| Formula | Functional | Largest atomic moment [μB] | Magnetisation [T] | Size of the spin polarisation at Fermi level [%] | Lead of parallel spins over the best other order [meV per magnetic atom] |
|---|---|---|---|---|---|
| pyrite-type rhodium dioxide | DFT (r2SCAN) | 0.34 | 0.33 | 29 | 32 |